Calculated properties

Calculations on In(acac)3 adsorbed on hydroxylated bixbyite In2O3(111), with 3.4 bridging OH per nm² (adsorbed as the whole molecule, 0.56 per square nanometre) with r²SCAN+rVV10 (remark: partly dissociated, with a bond stretched by over 18%; a bond of the surface opens) yield a largest change in C–O bond distance upon adsorption of 0.144 Å and a largest-magnitude change in C-C bond length on adsorption (signed) of 0.106 Å.